| Compound | Space group | Functional | Remark | ΔH<sub>mix</sub> relative to Ga<sub>3</sub>Al<sub>2</sub>B<sub>3</sub>P<sub>8</sub> (P222) and In<sub>3</sub>Al<sub>2</sub>B<sub>3</sub>P<sub>8</sub> (P222) [meV/atom] |
|---|---|---|---|---|
| InGa<sub>2</sub>Al<sub>2</sub>B<sub>3</sub>P<sub>8</sub> | P2 | DFT-LDA | doubtful: it includes the strain energy of another functional's geometry | 3.251 |